formula & space group & functional & result \\
\hline
Pb5 S2 Se4 Sn1 & No. 10 & HSE06 & average nearest-neighbor distance around S (CN = 6) 3.010 angstrom; average nearest-neighbor distance around Se (CN = 6) 3.055 angstrom \\
Ba1 Pb4 S4 Te1 & No. 44 & HSE06 & average nearest-neighbor distance around S (CN = 6) 3.067 angstrom \\
S3 Se2 Sn6 & No. 5 & r2SCAN & average nearest-neighbor distance around S (CN = 6) 2.929 angstrom; average nearest-neighbor distance around Se (CN = 6) 3.020 angstrom \\
Ba5 S3 Se1 Te1 & No. 44 & HSE06 & average nearest-neighbor distance around S (CN = 6) 3.265 angstrom \\
Ba6 S1 Se4 & No. 12 & r2SCAN & average nearest-neighbor distance around S (CN = 6) 3.243 angstrom; average nearest-neighbor distance around Se (CN = 6) 3.309 angstrom \\
S1 Se3 V4 & No. 6 & r2SCAN & average nearest-neighbor distance around S (CN = 6) 2.499 angstrom; average nearest-neighbor distance around Se (CN = 6) 2.568 angstrom \\
Ba8Pd4TeS3 & C2/m & HSE06 & average nearest-neighbor distance around S (CN = 6) 3.267 angstrom; average nearest-neighbor distance around Te (CN = 6) 3.360 angstrom \\
Na2LaYTe2S2 & P2/m & PBEsol & average nearest-neighbor distance around S (CN = 6) 3.080 angstrom; average nearest-neighbor distance around Te (CN = 6) 3.059 angstrom \\
CdSn5S6 & C2/m & r2SCAN & average nearest-neighbor distance around S (CN = 6) 2.896 angstrom \\
Bi4 In8 S3 Se1 & No. 21 & r2SCAN & average nearest-neighbor distance around S (CN = 6) 2.919 angstrom \\
Cd2 Pb8 S1 Se6 Te3 & No. 6 & PBEsol & average nearest-neighbor distance around S (CN = 6) 2.906 angstrom; average nearest-neighbor distance around Te (CN = 6) 3.152 angstrom \\
Sc6GeS5 & C2/m & r2SCAN & average nearest-neighbor distance around S (CN = 6) 2.635 angstrom \\
Ca2 O1 S3 Sr2 & No. 44 & HSE06 & average nearest-neighbor distance around S (CN = 6) 2.904 angstrom \\
S1 Se1 Sr6 Te4 & No. 12 & HSE06 & average nearest-neighbor distance around S (CN = 6) 3.142 angstrom; average nearest-neighbor distance around Te (CN = 6) 3.309 angstrom \\
S1 Se1 Zr4 & No. 12 & r2SCAN & average nearest-neighbor distance around S (CN = 6) 2.690 angstrom; average nearest-neighbor distance around Se (CN = 6) 2.736 angstrom \\
Ge1 In5 S3 Se1 & No. 8 & r2SCAN & average nearest-neighbor distance around S (CN = 6) 2.841 angstrom; average nearest-neighbor distance around Se (CN = 6) 2.893 angstrom \\
Pb8 S1 Se5 Te2 & No. 22 & HSE06 & average nearest-neighbor distance around S (CN = 6) 3.065 angstrom \\
Ge1 In5 S1 Se3 & No. 8 & r2SCAN & average nearest-neighbor distance around S (CN = 6) 2.858 angstrom; average nearest-neighbor distance around Se (CN = 6) 2.915 angstrom \\
Ba4 S1 Se1 Te2 & No. 25 & r2SCAN & average nearest-neighbor distance around S (CN = 6) 3.314 angstrom \\
S2 Se1 Sr6 Te3 & No. 5 & HSE06 & average nearest-neighbor distance around S (CN = 6) 3.125 angstrom; average nearest-neighbor distance around Te (CN = 6) 3.283 angstrom \\
Ba6 S2 Se3 & No. 5 & r2SCAN & average nearest-neighbor distance around S (CN = 6) 3.234 angstrom; average nearest-neighbor distance around Se (CN = 6) 3.301 angstrom \\